Computed values

## MoPd (Pm-3m)
GGA-PBEsol results
calculated E_g: 0.00 eV